At the HSE06 level, In on Si's site with added H near the interface of pseudomorphic Si0.75Ge0.25 on Si(001) (within Si0.75Ge0.25, 3.4 Å from interface no. 1) (remark: one site in one model; one charge is only metastable; the passivant doesn't stay bonded at the defect; this method missed its lab check) shows a transition level above valence band of Si0.75Ge0.25 (0/-2) of 1.20 eV.
At the HSE06 level, a vacancy on the Ge site near the interface of HfO2/SiO2 on Si0.75Ge0.25(001) pseudomorphic to Si (7.3 Å deep in Si0.75Ge0.25, measured from interface 4 (lower (001) face of Si0.75Ge0.25 against SiO2), 1 Ge + 3 Si neighbours) (remark: one site in one model; the defect moves or rebonds away from this site; not converged with the cell's size; this method missed its lab check) shows a transition level above valence band of Si0.75Ge0.25 (0/-1) of 0.28 eV, a transition level below conduction band of Si0.75Ge0.25 (0/-1) of 0.63 eV, a transition level above valence band of amorphous HfO2 (0/-1) of 3.76 eV, a transition level below conduction band of amorphous HfO2 (0/-1) of 1.80 eV, a transition level above valence band of amorphous SiO2 (0/-1) of 4.32 eV and a transition level below conduction band of amorphous SiO2 (0/-1) of 3.15 eV.
According to TASK, N on Si's site near the interface of SiO2 on Si0.75Ge0.25(001) strained to Si (2.4 Å into the Si0.75Ge0.25 from interface 1) (remark: one site in one model; one charge is only metastable; includes a wider rearrangement of the stack; the same calculation in HSE06 missed its lab check) has a transition level above valence band of Si0.75Ge0.25 (+1/0) of -0.27 eV.